First-principles data

| Formula | System | Method | Remark | O 1s XPS binding energy shift (initial-state approximation) referenced to the mean of all O sites in the defect-free film [eV] | Change in the atom's initial-state O 1s binding energy on introducing the defect [eV] |
|---|---|---|---|---|---|
| low-density a-InGaZnO₄ (ρ = 5.24 g/cm³) | O atom (bonded to 1 In, 1 Ga and 1 Zn; 3.68 Å from the defect) at interstitial H (charge +1; as a hydroxyl; nearest metals Ga at 2.3 Å, Zn at 2.6 Å, In at 2.6 Å, Zn at 3.1 Å and Zn at 3.4 Å) | r2SCAN | not checked against measurements; a learned potential made the glass; without the cell's charged background, about 0.2 eV higher per unit of positive charge; with the core hole its sign may differ | -0.20 | 0.32 |